Simulation summary

Within r2SCAN, tantalum at a substitutional site in Nb (space group Im-3m, No. 229) (supercell with 108 lattice sites) is found to have a Ta site moment, m(Ta) of 0.00 μ_B.
Nitrogen on the oxygen site adjacent to a missing lanthanum atom in rhombohedral AlLaO$_{3}$ (space group R-3c, No. 167) (minimum-energy configuration at every charge state) was studied in HSE06 (remark: rough, as the host's stress is far from linear; the supercell may bias an open shell's anisotropy; not checked against measurements), where its P$_{min}$ (q = +1, E$_{F}$ at VBM), lowest principal value of the elastic dipole tensor P$_{ij}$ (P > 0 for expansion) equals -3.4 eV, its intermediate principal value of the force dipole tensor (elastic dipole, positive for dilation of the crystal) in the +1 charge state, E$_{F}$ at the valence band top equals 5.9 eV and its P$_{max}$(q = +1, E$_{F}$ = E$_{VBM}$), largest eigenvalue of the elastic dipole tensor (positive = expansion) equals 9.3 eV.
Within HSE06 on r2SCAN geometries, an O atom (bonded to 1 In and 2 Ga; 3.30 Å from the defect) at an O vacancy (charge +2; the missing O was bonded to 1 In and 2 Ga; nearest metals Ga at 2.1 Å, Ga at 2.4 Å, Ga at 2.8 Å, In at 3.2 Å and Ga at 3.4 Å) in non-crystalline In-Ga oxide of metal composition In:Ga = 1:2 (remark: such values missed their lab check; a learned potential made the glass; includes a lasting rearrangement of the glass; the sign means little, as η is near 1) is found to have a C_Q(¹⁷O) of 4.26 MHz.
Within HISS, oxygen on the arsenic site in B3 AlAs (total spin moment of 0 μB in the +1 charge state and 1 μB in the 0 charge state) (remark: such values missed their lab check) is found to have a vertical emission energy for recombination of a conduction band electron with the defect in charge state +1 of 0.30 eV, a vertical photoionization energy for electron emission from charge state 0 of 1.32 eV, a vertical emission energy for radiative hole capture at charge state 0 of 1.06 eV and a vertical absorption energy for exciting a valence band electron to the defect at charge +1 of 2.08 eV.
Within RPBE//rev-vdW-DF2, iodine transfer from adsorbed SiIN(C(CH$_{3}$)(NCH$_{3}$))(CH$_{3}$) to the Co/Si-terminated CoSi$_{2}$(110) surface leaving adsorbed SiN(C(CH$_{3}$)(NCH$_{3}$))(CH$_{3}$) (remark: the barrier may be too low, as DFT didn't follow the whole path) is found to have a reaction barrier measured from the adsorbed reactant of 0.51 eV.
the short-circuited IrO$_{2}$(100)/Pca2_1-ZrO$_{2}$(001)/IrO$_{2}$(100) heterostructure with each electrode terminated by its O plane (8 cation planes thick, rutile IrO2 strained to fit the film, single domain, polarization counted from cubic fluorite, polarized from bottom to top, with one O moved from the film's outermost layer into the electrode at the bottom interface, one per 80 Å², neutral cell, planes counted from the interface that the polarization points away from) was studied in r2SCAN+rVV10 (remark: not checked against measurements; an electrode reconstructed; the film didn't stay uniform, so its phase and any polarization are only the starting ones), where its shift of the local bands in cation layer 1 caused by the defect, measured from the Fermi energy equals -0.09 eV, its shift of the local bands in cation layer 2 caused by the defect, measured from the Fermi energy equals -0.13 eV, its shift of the local bands in cation layer 3 caused by the defect, measured from the Fermi energy equals -0.14 eV, its shift of the local bands in cation layer 4 caused by the defect, measured from the Fermi energy equals -0.13 eV, its shift of the local bands in cation layer 5 caused by the defect, measured from the Fermi energy equals -0.11 eV and its shift of the local bands in cation layer 6 caused by the defect, measured from the Fermi energy equals -0.08 eV.
the reaction Si2Cl6* → SiCl2SiCl3* + Cl* on Si-terminated TaSi2(10-12) precovered with 11.8 Si per nm² (1.53 nm² cell) was studied in harmonic transition-state theory on RPBE//rev-vdW-DF2 (remark: may be too fast, as any rise to the separated fragments isn't counted), where its log10 of the fraction of gas-phase collisions with the surface that lead to reaction at 300 °C equals -19.0.
Within r2SCAN with half a core hole, an O atom (neighbours Ga at 1.84 Å (which has 4 O), In at 2.10 Å (5 O), In at 2.13 Å (6 O)) in amorphous InGaZnO$_{4}$ cooled from the melt at 270 K/ps (no defects, quench #8, broadening = 1 eV, energy calibrated to expt. ZnO peak) (remark: not checked against measurements; a learned potential made the glass) is found to have an O K-edge XANES peak height (absolute cross section, peak 1 of 2) of 1.03 Mb and an O K-edge XANES peak height (absolute cross section, 2nd of 2 peaks) of 0.88 Mb.
CC(O)CCO* on Ir(100) was studied in r2SCAN+rVV10//rev-vdW-DF2 (remark: the same calculation in rev-vdW-DF2 missed its lab check), where its formation energy relative to CH$_{4}$(g), H$_{2}$O(g) and H$_{2}$(g) equals 6.36 eV.
Within r2SCAN, an O atom (bonded to 2 Ga and 1 Zn; 3.04 Å from the defect) at an O vacancy (charge 0; the missing O was bonded to 1 Ga and 3 Zn; nearest metals Ga at 1.6 Å, Zn at 1.6 Å, Zn at 2.1 Å, Zn at 2.4 Å and Ga at 3.4 Å) in amorphous In-Ga-Zn oxide (In:Ga:Zn = 1:3:6) (remark: such values missed their lab check; a learned potential made the glass) is found to have a C_Q(¹⁷O) of 5.23 MHz and a quadrupole asymmetry parameter η of 0.57.
atomic Ni adsorbed on Ni-terminated δ-Ni2Si(100) (axes b < a < c) precovered with 5.7 CO per nm² (periodic surface cell of 1.05 square nanometres) was studied in rev-vdW-DF2 (remark: this method missed its lab check on clean surfaces), where its E$_{f}$ vs. bulk Ni equals 0.01 eV and its ΔE$_{ads}$ relative to the clean surface (positive = weaker adsorption) equals -0.04 eV.
Within LDA, P/N co-substituted anatase TiO$_{2}$ with 1 P on the Ti sublattice and 1 N on the O sublattice per 16 f.u. (space group P1, fully optimized lattice, most stable atomic arrangement found, axes referred to ideal anatase with a ≤ b) (remark: the same calculation in r2SCAN+rVV10 missed its lab check; the cell is polar, so this may be a frozen ferroelectric's response) is found to have a soft-mode frequency ω$_{s}$ in the a direction of 263 cm^-1, a polar soft-mode frequency ω$_{SM}$ along b of 237 cm^-1, a frequency of the c-polarised soft phonon of 334 cm^-1, a ratio of the soft-mode dielectric strength to the ionic permittivity along a of 0.12, a soft-mode fraction of the ionic dielectric constant along b of 0.14 and a relative contribution of the soft mode to the lattice dielectric constant along c of 0.10.